DFT results

| formula | symmetry | system | theory | Hill shear modulus [GPa] | polycrystalline Young's modulus (Hill) [GPa] | highest phonon frequency at q = 0 for the cell used in the calculation [cm⁻¹] | VRH Poisson's ratio | speed of sound (longitudinal, polycrystalline) [km s⁻¹] | transverse sound velocity v_t of the polycrystalline aggregate [km s⁻¹] |
|---|---|---|---|---|---|---|---|---|---|
| TaPd5 | C2/m | - | PET-OMAD-S (machine-learned potential) | 84.13 | 222.4 | 216.4 | 0.322 | 4.899 | 2.512 |
| La2SeSF2 | P4mm | 1 + 1 superlattice | SevenNet-l3i5 (machine-learned potential) | 34.10 | 90.96 | 302.0 | 0.334 | 4.816 | 2.405 |